Computed values

crystal  symmetry  functional  result
K3NaO9Os2  P6_3/mmc, no. 194  DFT (r2SCAN)  Os 5d projected DOS at the Fermi level (states/eV per Os atom) 0.47; O 2p projected DOS at the Fermi level (states/eV per O atom) 0.10
Cl12Cu4KSr3  R32, no. 155  r²SCAN+U+rVV10  Sr 4d projected DOS at the Fermi level (states/eV per Sr atom) 0.052; Cu 3d projected DOS at the Fermi level (states/eV per Cu atom) 2.06; Cl 3p projected DOS at the Fermi level (states/eV per Cl atom) 0.34
CoHfIr  Imma, no. 74  DFT (r2SCAN)  Hf 5d projected DOS at the Fermi level (states/eV per Hf atom) 0.45; Co 3d projected DOS at the Fermi level (states/eV per Co atom) 0.49; Ir 5d projected DOS at the Fermi level (states/eV per Ir atom) 0.24
Ir3MnV2  Cmmm, no. 65  DFT (r2SCAN)  V 3d projected DOS at the Fermi level (states/eV per V atom) 0.76; Mn 3d projected DOS at the Fermi level (states/eV per Mn atom) 0.42; Ir 5d projected DOS at the Fermi level (states/eV per Ir atom) 0.39
Tl2UZr2Se6  C2/m  r²SCAN+rVV10  Tl 6s projected DOS at the Fermi level (states/eV per Tl atom) 0.009; Tl 6p projected DOS at the Fermi level (states/eV per Tl atom) 0.075; U 6d projected DOS at the Fermi level (states/eV per U atom) 0.55; U 5f projected DOS at the Fermi level (states/eV per U atom) 0.38; Zr 4d projected DOS at the Fermi level (states/eV per Zr atom) 1.15; Se 4p projected DOS at the Fermi level (states/eV per Se atom) 0.087
Ca3MnN4  Pmn2_1, no. 31  DFT (r2SCAN)  Ca 3d projected DOS at the Fermi level (states/eV per Ca atom) 0.089; Mn 3d projected DOS at the Fermi level (states/eV per Mn atom) 1.11; N 2p projected DOS at the Fermi level (states/eV per N atom) 0.28
AlCu2GaLa  P4/nmm, no. 129  DFT (r2SCAN)  La 5d projected DOS at the Fermi level (states/eV per La atom) 1.23; La 4f projected DOS at the Fermi level (states/eV per La atom) 0.087; Cu 3d projected DOS at the Fermi level (states/eV per Cu atom) 0.15; Ga 4s projected DOS at the Fermi level (states/eV per Ga atom) 0.040; Ga 4p projected DOS at the Fermi level (states/eV per Ga atom) 0.51; Al 3p projected DOS at the Fermi level (states/eV per Al atom) 0.78
CInMn2  P6_3/mmc, no. 194  DFT (r2SCAN)  Mn 3d projected DOS at the Fermi level (states/eV per Mn atom) 0.45; In 5s projected DOS at the Fermi level (states/eV per In atom) 0.006; In 5p projected DOS at the Fermi level (states/eV per In atom) 0.082; C 2p projected DOS at the Fermi level (states/eV per C atom) 0.022
Mn3FeRh2As3  Amm2  DFT (r2SCAN)  Mn 3d projected DOS at the Fermi level (states/eV per Mn atom) 0.37; Fe 3d projected DOS at the Fermi level (states/eV per Fe atom) 0.83; Rh 4d projected DOS at the Fermi level (states/eV per Rh atom) 0.53; As 4s projected DOS at the Fermi level (states/eV per As atom) 0.022; As 4p projected DOS at the Fermi level (states/eV per As atom) 0.22
Ti4Rh7Si6  Im-3m  DFT (r2SCAN)  Ti 3d projected DOS at the Fermi level (states/eV per Ti atom) 0.80; Rh 4d projected DOS at the Fermi level (states/eV per Rh atom) 0.26; Si 3p projected DOS at the Fermi level (states/eV per Si atom) 0.081
AgSrZn3  Cmcm, no. 63  DFT (r2SCAN)  Sr 4d projected DOS at the Fermi level (states/eV per Sr atom) 1.01; Ag 4d projected DOS at the Fermi level (states/eV per Ag atom) 0.043; Zn 3d projected DOS at the Fermi level (states/eV per Zn atom) 0.006
LaNi2Cu3  P6/mmm  DFT (r2SCAN)  La 5d projected DOS at the Fermi level (states/eV per La atom) 0.55; La 4f projected DOS at the Fermi level (states/eV per La atom) 0.039; Ni 3d projected DOS at the Fermi level (states/eV per Ni atom) 0.24; Cu 3d projected DOS at the Fermi level (states/eV per Cu atom) 0.087
BiRh3Te  Pmc2_1, no. 26  DFT (r2SCAN)  Rh 4d projected DOS at the Fermi level (states/eV per Rh atom) 0.71; Bi 6s projected DOS at the Fermi level (states/eV per Bi atom) 0.074; Bi 6p projected DOS at the Fermi level (states/eV per Bi atom) 0.30; Te 5s projected DOS at the Fermi level (states/eV per Te atom) 0.063; Te 5p projected DOS at the Fermi level (states/eV per Te atom) 0.34
InNYZr2  P4/mmm, no. 123  DFT (r2SCAN)  Y 4d projected DOS at the Fermi level (states/eV per Y atom) 0.72; Zr 4d projected DOS at the Fermi level (states/eV per Zr atom) 1.25; In 5s projected DOS at the Fermi level (states/eV per In atom) 0.008; In 5p projected DOS at the Fermi level (states/eV per In atom) 0.10; N 2p projected DOS at the Fermi level (states/eV per N atom) 0.078
HfTiZn2In  Amm2  DFT (r2SCAN)  Hf 5d projected DOS at the Fermi level (states/eV per Hf atom) 0.75; Ti 3d projected DOS at the Fermi level (states/eV per Ti atom) 1.13; Zn 3d projected DOS at the Fermi level (states/eV per Zn atom) 0.016; In 5s projected DOS at the Fermi level (states/eV per In atom) 0.010; In 5p projected DOS at the Fermi level (states/eV per In atom) 0.15
B2 AuMg  Pm-3m, no. 221  DFT (r2SCAN)  Au 5d projected DOS at the Fermi level (states/eV per Au atom) 0.046
As4Ba2SnZn2  C2/m, no. 12  r²SCAN+rVV10  Ba 5d projected DOS at the Fermi level (states/eV per Ba atom) 0.016; Zn 3d projected DOS at the Fermi level (states/eV per Zn atom) 0.002; Sn 5s projected DOS at the Fermi level (states/eV per Sn atom) 0.052; Sn 5p projected DOS at the Fermi level (states/eV per Sn atom) 0.012; As 4s projected DOS at the Fermi level (states/eV per As atom) 0.001; As 4p projected DOS at the Fermi level (states/eV per As atom) 0.069
Ag3Ca4Pd2  P-3m1, no. 164  DFT (r2SCAN)  Ca 3d projected DOS at the Fermi level (states/eV per Ca atom) 0.37; Pd 4d projected DOS at the Fermi level (states/eV per Pd atom) 0.094; Ag 4d projected DOS at the Fermi level (states/eV per Ag atom) 0.027
ordered TaGa1.5Al0.5  C2/m, no. 12  DFT (r2SCAN)  Ta 5d projected DOS at the Fermi level (states/eV per Ta atom) 0.47; Ga 4s projected DOS at the Fermi level (states/eV per Ga atom) 0.029; Ga 4p projected DOS at the Fermi level (states/eV per Ga atom) 0.17; Al 3p projected DOS at the Fermi level (states/eV per Al atom) 0.10
CuPrSb2  P4/nmm, no. 129  DFT (r2SCAN)  Pr 5d projected DOS at the Fermi level (states/eV per Pr atom) 0.27; Cu 3d projected DOS at the Fermi level (states/eV per Cu atom) 0.12; Sb 5s projected DOS at the Fermi level (states/eV per Sb atom) 0.029; Sb 5p projected DOS at the Fermi level (states/eV per Sb atom) 0.38
Ba2Pd5Si4  Fmmm, no. 69  DFT (r2SCAN)  Ba 5d projected DOS at the Fermi level (states/eV per Ba atom) 0.46; Pd 4d projected DOS at the Fermi level (states/eV per Pd atom) 0.24; Si 3p projected DOS at the Fermi level (states/eV per Si atom) 0.48
Fe6Ga6Ho  Immm, no. 71  DFT (r2SCAN)  Ho 5d projected DOS at the Fermi level (states/eV per Ho atom) 0.37; Fe 3d projected DOS at the Fermi level (states/eV per Fe atom) 0.48; Ga 4s projected DOS at the Fermi level (states/eV per Ga atom) 0.024; Ga 4p projected DOS at the Fermi level (states/eV per Ga atom) 0.26
Co5IrGa6  Cmmm  DFT (r2SCAN)  Co 3d projected DOS at the Fermi level (states/eV per Co atom) 0.41; Ir 5d projected DOS at the Fermi level (states/eV per Ir atom) 0.24; Ga 4s projected DOS at the Fermi level (states/eV per Ga atom) 0.011; Ga 4p projected DOS at the Fermi level (states/eV per Ga atom) 0.11
AgBi2In3  Cmcm, no. 63  r²SCAN+rVV10  Ag 4d projected DOS at the Fermi level (states/eV per Ag atom) 0.050; In 5s projected DOS at the Fermi level (states/eV per In atom) 0.12; In 5p projected DOS at the Fermi level (states/eV per In atom) 0.22; Bi 6s projected DOS at the Fermi level (states/eV per Bi atom) 0.031; Bi 6p projected DOS at the Fermi level (states/eV per Bi atom) 0.44